Calculations on HfZrS2Se2 in C2/m with r²SCAN+rVV10 (remark: without LO-TO splitting) yield a highest optical phonon frequency at Γ of 310 1/cm.
With DFT-HSE06, we obtain for cubic Ti4N in Pm-3m, #221 a N(E) within ~0.2 eV of E_F of 0.712 states/eV per atom.
Calculations on hexagonal Ag2Y2Te in P-6m2, #187 with MACE-MPA-0 (machine-learned potential) yield a formation enthalpy of -0.67 eV atom⁻¹.
Calculations on orthorhombic AlCuNi in Imma, #74 (using the TiCuAl cell parameters) with MACE-MPA-0 (machine-learned potential) yield a lowest ω_opt(Γ) (< 0 if imaginary) of -90.79 1/cm.
With DFT-PBEsol, we obtain for tetragonal Cu2VTiGe4 in P4mm, #99 a volume per atom of 14.1 Å³ per atom.
With MACE-MPA-0 (machine-learned potential), we obtain for tetragonal BiSn3Al2Au4Sb2 in I-42m, #121 (using the Au4In2Sn3BiSb2 cell parameters) (remark: without LO-TO splitting) a highest optical phonon frequency at Γ of 170 1/cm.
Calculations on TaVGa in Imma (-0.5% biaxial strain in the (100) plane) with DFT-PBEsol yield a lowest ω_opt(Γ) (< 0 if imaginary) of 112.5 1/cm.
With SevenNet-0 (machine-learned potential), we obtain for triclinic BaBSe3 in P1, #1 (remark: without LO-TO splitting) a highest optical phonon frequency at Γ of 732 1/cm.